[rev-vdW-DF2] GaIn2Se2S in P3m1, trigonal: elastic modulus C13 = 12.43 GPa, elastic modulus C33 = 34.06 GPa, elastic modulus C44 = 10.01 GPa, polycrystalline Poisson's ratio ν (Hill average) = 0.260